According to r2SCAN, Mg5Pd6Bi (Cmmm) has a formation energy of -0.62 eV per atom.